Computed values

We ran LDA on the (101) face of L10 CuNi (thickness t = 6.0 Å) and found that its surface energy per unit area is 2.13 J/m².
When a slab cut parallel to the (010) plane of TaW (slab thickness ca. 9 Å, Miller indices {110} in the underlying cubic lattice, Ti substitution at the outermost Ta positions) is calculated with PBE, the N(E) within ~0.2 eV of E<sub>F</sub> is 1.280 states/eV per atom.
When the (11-20) face of h-O<sub>3</sub>W (space group P6/mmm) (thickness t = 12.3 Å) is calculated with MACE-MPA-0 (machine-learned potential), the surface energy per unit area is 1.19 J/m².
We ran optB88-vdW on Al<sub>2</sub>N<sub>5</sub>Sc<sub>3</sub> (space group Immm) (remark: doubtful: it includes the strain energy of another functional's geometry) and found that its formation energy per atom is -1.89 eV atom⁻¹.
When Zn<sub>Sn</sub> in Ag<sub>6</sub>SbSn (space group Pmm2) (substituted fraction x = 1/4) is calculated with PBE, the unit cell dimension a is 4.853 angstrom, the b is 6.079 angstrom, the unit-cell parameter c is 5.254 angstrom, the average bond length at the dopant site (12 nearest neighbors) is 2.943 angstrom and the relative change in volume per atom is -1.494 %.
We ran LDA on the (001) face of C54-Si<sub>2</sub>Ti (thickness t = 10.7 Å) and found that its work function Φ is 3.90 eV. When Si2Ti (Fddd) is measured, the work function is 3.95 eV.
When a sheet of WMoSe4 (space group C2/m) (1 layer) is calculated with HSE06@PBE, the EA is 3.28 eV.
We ran PBE on Pb<sub>Ga</sub> in zinc-blende GaN (space group F-43m) (substituted fraction x = 1/27) and found that its unit cell dimension a is 4.583 angstrom, its average bond length at the dopant site (4 nearest neighbors) is 2.212 angstrom and its relative change in volume per atom is 2.326 %.
When neutral Vac<sub>Mo</sub> in cubic Laves phase HfMo<sub>2</sub> (24-atom simulation cell, Hf-rich chemical potentials) is calculated with PBEsol, the E<sub>f</sub> is 3.14 eV.
When the (11-20) surface of CaAgAs (space group P63/mmc) (8.8 Å film) is calculated with r²SCAN, the average nearest-neighbour interatomic distance is 2.694 angstrom, the extent of the slab's atomic coordinates along the surface normal is 6.816 angstrom and the minimum interatomic distance is 2.530 angstrom.
When neutral Vac<sub>Ir</sub> in Al<sub>2</sub>CuIr (space group Pmmm) (-3% biaxial (100) strain, 32-atom supercell, elemental reference states) is calculated with PET-OMAD-S (machine-learned potential), the E<sub>f</sub> is 1.31 eV.
We ran SevenNet-0 (machine-learned potential) on antifluorite Li<sub>2</sub>O and found that its formation energy per atom is -1.83 eV atom⁻¹. Experiment gives it a formation enthalpy of -145 kcal/mol, or -2.096 eV/atom.
We ran r2SCAN+SOC on Ga<sub>Sb</sub> in cuprostibite (Cu<sub>2</sub>Sb) (substituted fraction x = 1/8) and found that its N(E) within ~0.4 eV of E<sub>F</sub> is 0.303 states/eV per atom.
When C<sub>2</sub>NbTi (space group P4/mmm) is calculated with PBEsol, the average volume per atom is 10.5 Å3/atom.
We ran PBEsol on the (11-20) face of Sc<sub>2</sub>Si<sub>3</sub>Y<sub>2</sub> (space group P-6m2) (thickness t = 9.4 Å) and found that its N(E) within ~0.2 eV of E<sub>F</sub> is 0.757 states/eV per atom.
When neutral Vac<sub>Si</sub> (next to 1 Co and 3 Ni) in CoNiSi<sub>4</sub> (space group Imma) (vs. pure elements, 24 atoms/cell) is calculated with PET-OMat-S (machine-learned potential), the E<sub>f</sub> is 1.81 eV.